Calculated properties

## NaGeP (R3m, #160)
LDA results
direction-averaged hole mass m<sub>h</sub> (harmonic mean): 0.408 m0
modulus of rigidity (Hill average): 29.30 GPa
Young's modulus (Voigt–Reuss–Hill average): 72.42 GPa
C<sub>11</sub>: 114.5 GPa
C<sub>12</sub>: 24.09 GPa